junction between Ga0.8125Al0.1875N and In0.3125Al0.5Ga0.1875N (substrate: Ga0.8125Al0.1875N(10$\bar{1}$0)) by HSE06+SOC -> conduction band offset of In0.3125Al0.5Ga0.1875N with respect to Ga0.8125Al0.1875N -0.507 eV, calculated band gap of Ga0.8125Al0.1875N 3.62 eV, calculated band gap of In$_{0.3125}$Al$_{0.5}$Ga$_{0.1875}$N 2.82 eV